crystal, symmetry, theory, D_calc [g/cm^3], energy above the convex hull of competing phases [meV/atom], crystal binding energy relative to isolated atoms [eV atom⁻¹]
LuNbO3, Pbcm, r²SCAN+rVV10, 8.69, -50, 7.33